Simulation summary

compound; symmetry; functional; remark; ΔE_mix vs. Imm2 MgHg2S3 and Imm2 MgHg2Se3 [meV atom⁻¹]
Mg2Hg4Se5S; Cm; rSCAN; doubtful: it includes the strain energy of another functional's geometry; -2.947